First-principles data

At the r2SCAN+rVV10 level, a short-circuited SrRuO3/PbZr0.5Ti0.5O3/SrRuO3 (001) capacitor with a tetragonal P4mm film and SrO-terminated electrodes (17 cation planes thick, ending in (Zr,Ti)O2, ordered alloy, cubic perovskite SrRuO3 strained to fit the film, abrupt single-domain model, at the interface that the polarization points away from) (remark: not checked against measurements) shows an areal density of contacts from the film's O to the electrode's Sr of 25.2 per nm², a shortest length of contacts from the film's O to the electrode's Sr of 2.60 Å, a mean length of contacts from the film's O to the electrode's Sr of 2.60 Å, an areal density of contacts from the film's Zr to the electrode's Sr of 12.6 per nm², a shortest length of contacts from the film's Zr to the electrode's Sr of 3.43 Å and a mean length of contacts from the film's Zr to the electrode's Sr of 3.43 Å.